First-principles data

Ca-doped wurtzite ZnO with Ca on 41.7% of cation sites, zero external stress, random alloy modelled by one Zn$_{28}$Ca$_{20}$O$_{48}$ SQS, no domain walls
functional: r²SCAN+rVV10
remark: this method missed its lab check
piezoelectric constant d33,f of a clamped film (along c): 24.63 pm/V

aqueous cleavage of the Si-Si bond of Si(OSiH3)2(SiH3)-SiH3 (a cluster model of silicon under its native oxide) by water, model with 3 extra explicit waters, reacting directly in pure water without forming an adduct
functional: PBE0-D3(BJ)/SMD//B3LYP-D4
remark: this method missed its lab check
Gibbs energy barrier at 25 °C (largest rise from the reactants or any minimum reached first): 89.9 kJ/mol
log10 of the Eyring rate per bond in s⁻¹ (25 °C, in pure water): -3.0

MgO (Fm-3m), O self-interstitial (O$_\text{i}$), charge +1, spin 1/2, about C2h symmetry, nucleus: O with 6 Mg at 2.10 to 2.13 Å, 2.58 Å from the atom with the most spin, mean of 4 alike
functional: HSE06 hybrid DFT
net p spin on the atom (in its PAW sphere): 0.030 electrons

N dopant at the O site of amorphous Ga-Zn-O with cation ratio Ga:Zn = 2:1, O site, originally CN = 3 with r(O–Ga) = 1.86, 1.92, 2.02 Å, E$_C$ − E$_F$ = 0, w.r.t. ½N$_2$ and ½O$_2$
functional: HSE06 hybrid DFT
remark: a learned potential made the glass; not checked against measurements, and a related check on crystals missed; one site in one model
formation energy (charge -1): 3.17 eV

reaction [Ni(H$_2$O)$_6$]²⁺ + C$_6$H$_6$NO$_6$³⁻ ⇌ [Ni(C$_6$H$_6$NO$_6$)(H$_2$O)$_2$]⁻ + 4 H$_2$O in aqueous solution, ligand, in any protonation state: nitrilotriacetate
functional: ωB97M-V/SMD//B3LYP-D4 with no outer waters
remark: this method missed its lab check; the method's mean absolute error on like measurements is 8.1 log units
log10 of the binding constant at 25 °C: 32.1
standard Gibbs energy of reaction at 25 °C: -183.2 kJ/mol

decomposition of surface-bound CH$_3$CH$_2$CH$_2$C to CH$_3$CH$_2$CHC* and H* on Ru/Si-terminated CsCl-type RuSi (110)
functional: rev-vdW-DF2
remark: this method missed its lab check
activation barrier from the adsorbed reactant: 0.32 eV

amorphous In-Ga-Zn oxide (In:Ga:Zn = 2:1:3), Zn atom (neighbours O at 1.96, 1.97, 1.97 and 1.98 Å; nearest metal Zn at 2.72 Å), defect-free, quenched sample 1
functional: r2SCAN meta-GGA
remark: not checked against measurements; a learned potential made the glass
initial-state Zn 1s binding-energy shift (relative to its element's mean in the defect-free film): 0.16 eV

β-Si$_3$N$_4$(0001) terminated with 6.0 NH$_2$/nm² and 6.0 NH/nm², etch step (*N)2(*NH)Si(NH2) + HF(g) + HF(g) → (*N)2(*NH)SiF + HF(g) + NH3(g) (HF replacing NH2, with a second HF as the proton's relay), 1.50 nm^2 surface supercell
functional: ωB97M-V//r²SCAN+rVV10 with a CCSD(T) cluster correction
remark: not checked against measurements
reaction energy (from the separated reactants to the separated products): -0.99 eV
reaction energy (from the separated reactants to the adsorbed products, before desorption): -1.71 eV
desorption energy of both gaseous products: 0.73 eV

gaseous Mo(PhEt)(CO), name: carbonyl(ethylbenzene)molybdenum
functional: r²SCAN-D4//ωB97X-D3(BJ)
remark: not checked against measurements
vertical ionization energy: 6.42 eV
adiabatic ionization energy: 6.26 eV
vertical electron affinity: 0.64 eV
adiabatic electron affinity: 0.87 eV
anion vertical detachment energy: 1.06 eV

clean Co(0001) surface, surface Co atom (bonded to 9 Co, and to Cl of the adsorbate; 0.1 Å above the adsorbate-free surface's top heavy atom; one of 5 alike) beside reacted SiCl4 (split into Cl2Si (on Co) and 2 × Cl (on Co)), surface coverage 1.19 nm⁻²
functional: r²SCAN+rVV10
remark: other products may be lower
shortest bond length Co-Co: 2.42 Å
longest bond length Co-Co: 2.50 Å
bond length Co-Cl (to the adsorbate): 2.33 Å

amorphous In-Ga oxide (In:Ga = 3:1), 10 non-hydroxyl O atoms (those within 4 Å of the defect) at interstitial H (charge -1; as a hydroxyl; nearest metals In at 2.6 Å, Ga at 2.8 Å, Ga at 2.8 Å, In at 2.9 Å and Ga at 3.0 Å)
functional: r2SCAN meta-GGA
remark: not checked against measurements; a learned potential made the glass; it may ionize in a larger cell; metals trap two of the electrons, and in HSE06 such forms are almost never as stable as charge +1; without the cell's charged background, about 0.2 eV higher per unit of positive charge
mean initial-state O 1s binding-energy shift (relative to the same atoms without the defect): -0.13 eV

gaseous GeCl2(NMe3)⁺, doublet, cation of: dichloro(trimethylamine)germanium
functional: ωB97X-D3(BJ)
Ge-Cl distance (center to ligand): 2.110 Å
Ge-N distance: 2.013 Å
Cl-Ge-Cl angle: 112 degrees
Cl-Ge-N angle: 104 degrees

reaction Mo((CH3)3CN)2(N(CH3)2)2(g) + 9 H2(g) → Mo(s) + 2 N2(g) + 12 CH4(g)
functional: ωB97M-V with measured sublimation enthalpies
remark: this method missed its lab check
reaction enthalpy at 298 K: -9.15 eV

perovskite-type CaTiO$_3$ co-doped on the Ti sublattice with 1 Sc and 1 Ta per 8 formula units, minimum-energy configuration among those sampled, fully optimized, P1 symmetry, a ≤ b ≤ c in pseudocubic notation
functional: GGA-PBEsol
remark: not checked against measurements; the cell is polar, so this may be a frozen ferroelectric's response; includes local shifts around the defects
ionic polarization from formal charges: 7.3 μC/cm²

cubic Laves phase Al$_2$La (Fd-3m)
functional: r2SCAN meta-GGA
lattice constant a: 8.134 Å
experiment: a = 8.16 Å (C15 (Cu2Mg type))

the gas-phase reaction Hf(GeH3)(NMe2)3 → Hf(NMe2)3 + GeH3
functional: ωB97M(2)//PBE0-D3(BJ)
remark: not checked against measurements
bond dissociation enthalpy at 298 K: 307.9 kJ/mol

low-density a-InGaZnO$_4$ (ρ = 4.75 g/cm³), Zn atom (bonded to 4 O at 1.89 to 2.10 Å), defect-free, melt-quenched sample 5
functional: HSE06 on r²SCAN geometries
remark: such values missed their lab check; a learned potential made the glass
quadrupole coupling C_Q of ⁶⁷Zn: -27.5 MHz

ordered Hf$_{0.5}$Zr$_{0.5}$O$_2$ (Cmmm), B dopant on an O site (B$_\text{O}$), 4j position with 2 Hf + 1 Zr coordination, d$_{mean}$ = 2.10 Å
functional: HSE06 hybrid DFT
distance from the B atom to its nearest neighbour, O (charge +5): 1.38 Å
displacement of the B atom from the lattice site (charge +5): 2.36 Å
distance from the B atom to its nearest neighbour, O (charge +3): 1.51 Å
displacement of the B atom from the lattice site (charge +3): 1.91 Å
distance from the B atom to its nearest neighbour, Zr (charge -3): 2.15 Å
displacement of the B atom from the lattice site (charge -3): 0.74 Å

ε-NiIn, (10-10) single crystal, transport along [0001], fully diffuse surface scattering (p = 0)
functional: r²SCAN + a Boltzmann size-effect model
remark: not checked against measurements; its bulk resistivity comes from a calculation that missed its lab check
thin-film resistivity at 295 K (5 nm thick): 7.28 μΩ cm
thin-film resistivity at 295 K (10 nm thick): 5.48 μΩ cm
thin-film resistivity at 295 K (20 nm thick): 4.48 μΩ cm

amorphous HfO2 with 6.7 OH per nm², reaction O-[C4H12NSi]* + Ru(EtCp)2 → O-Ru(EtCp)* + [C4H12NSi]EtCp (Ru(EtCp)2 = bis(ethylcyclopentadienyl)ruthenium) at a full inhibitor layer of bis(dimethylamino)dimethylsilane (bound by SiMe2(NMe2)2 + H* → SiC4H12N* + C2H7N; 1.7 per nm²), 1.19 nm² cell
functional: ωB97M-V//r²SCAN+rVV10
remark: not checked against measurements; from a constrained structure, not a true saddle; one patch of a glass that a learned potential made
transition-state energy (relative to the separated reactants): 4.66 eV
activation barrier (from the adsorbed state): 5.59 eV

α-quartz SiO$_2$, Mg–H complex (Mg$_\text{Si}$–H$_\text{i}$), total magnetic moment 0 μB for q = +1 and 1 μB for q = 0, metastable configuration at q = 0
functional: r2SCAN meta-GGA
remark: it has rearranged away from the named sites; one vibration describes it poorly; such values missed their lab check
effective phonon energy (charge +1, along the +1/0 configuration coordinate): 41 meV
Huang Rhys factor (charge 0, from the geometry of charge +1): 290
effective phonon energy (charge 0, along the +1/0 configuration coordinate): 15 meV
emission width at 0 K (electron capture at charge +1): 1.00 eV

Σ59(553)[1-10] symmetric tilt GB in fcc Ir
functional: GGA-PBEsol
remark: the same calculation in r2SCAN missed its lab check
grain boundary energy: 1.669 J/m²

Ag (Fm-3m), free-standing 0.71 nm thick (111) film, 3 atomic layers
functional: r2SCAN meta-GGA
remark: this method missed its lab check on elements' work functions
work function: 4.48 eV

Si$_{0.5}$Ge$_{0.5}$(100) with each Si–Ge dimer capped by OH at Si and H at Ge, alternating sides along the row, etch step (*Ge)(*GeH)(*Si)Si(OH) + HF(g) + H2O(g) → (*Ge)(*GeH)(*Si)SiF + H2O(g) + H2O(g) (HF replacing OH, with H2O as the proton's relay), initial coordination shell of Si: O at 1.66 Å, Si at 2.36 Å, two Ge at 2.40 and 2.47 Å, rupture of the 1.66 Å bond, supercell area 1.22 nm²
functional: r²SCAN+rVV10
remark: not checked against measurements; one random arrangement of the alloy
co-adsorption energy of both molecules before reaction (negative if bound): -1.34 eV
reaction energy (from the separated reactants to the separated products): -0.40 eV
reaction energy (from the separated reactants to the adsorbed products, before desorption): -1.25 eV
desorption energy of both gaseous products: 0.85 eV

TaN (P-62m), F trapped at a vacancy of N, F next to 5 Ta
functional: r²SCAN+rVV10 on rescaled r²SCAN geometries
remark: not checked against measurements
binding energy of interstitial F to the vacancy (positive if they attract, without zero-point energy): 0.16 eV
binding energy of interstitial F to the vacancy (positive if they attract, with zero-point energy from r2SCAN): 0.21 eV

formation of [Cu(C$_3$H$_4$N$_2$)(OH)(H$_2$O)$_3$]⁺ from [Cu(H$_2$O)$_6$]²⁺ and C$_3$H$_3$N$_2$⁻ with release of 2 H$_2$O in aqueous solution, ligand, in any protonation state: imidazole
functional: PBE0-D3(BJ)/SMD//B3LYP-D4 with no outer waters
remark: the same calculation in ωB97M-V/SMD missed its lab check; the method's mean absolute error on like measurements is 8.8 log units
log10 of the binding constant at 25 °C: 19.6

reaction cymene* → cyclo[C(CH(CH3)2)CHCHC(CH2)CHCH]* + H* on Ru(0001), cymene: p-cymene
functional: harmonic transition-state theory on RPBE//rev-vdW-DF2
log10 of the forward rate constant in s⁻¹ (200 °C): 11.7
log10 of the forward rate constant in s⁻¹ (300 °C): 12.0
log10 of the forward rate constant in s⁻¹ (400 °C): 12.2
log10 of the backward rate constant in s⁻¹ (300 °C, per site at unit coverages): 6.9
log10 of the reaction probability per collision from the gas (300 °C): -6.2

gas-phase dissociative ionization e⁻ + Si(allyl)F3 → SiF3 + allyl⁺ + 2 e⁻
functional: r²SCAN-D4//ωB97X-D3(BJ)
remark: not checked against measurements
thermochemical threshold energy at 0 K: 11.53 eV

hydroxylated α-Al2O3(0001), with 15.3 bridging OH per nm², ordered monolayer of the aminosilane C10H17NSi (O-H* + R-SiMe2(NMe2) → O-SiMe2R* + HNMe2, R = phenyl), 2.04 molecules per nm², 2 per cell
functional: r²SCAN+rVV10 on rev-vdW-DF2 geometries
remark: this kind of calculation missed its lab check; such changes were mostly too negative
change in work function on coating (the step in the vacuum level, with no band bending): 0.40 eV

CuAu-I Ga$_{0.5}$Al$_{0.5}$As, Co dopant on an Al site (Co$_\text{Al}$), alloy with ordered site occupancies
functional: DD-RSH-CAM
remark: this method missed its lab check
highest stable charge: 0.00 e
lowest stable charge: -1 e

perovskite-type CaTiO$_3$ in which yttrium replaces 6 of the calcium atoms and aluminum replaces 6 of the titanium atoms in 8 formula units, single quasirandom atomic arrangement, relaxed to σ$_{ij}$ = 0
functional: r²SCAN+rVV10
remark: not checked against measurements; the perovskite cell's tilts and polarity may come from its cation order
energy relative to 0.25 perovskite CaTiO3 + 0.75 perovskite YAlO3: 59.5 meV per formula unit

the Si adatom on Si-terminated C40 TaSi2(10-10), top atoms shifted to the lowest form found in the cut's own cell
functional: r2SCAN meta-GGA
remark: this method missed its lab check on pure metals' adatoms; its lowest form is Si vacancy plus 2 × Si adatom; a lower path may exist; this form of the face wouldn't be stable in equilibrium
migration barrier (along [010]): 1.37 eV
migration barrier counted from the lowest metastable state on its path (along [010]): 0.82 eV
migration barrier (across [010]): 1.43 eV
migration barrier counted from the lowest metastable state on its path (across [010]): 0.88 eV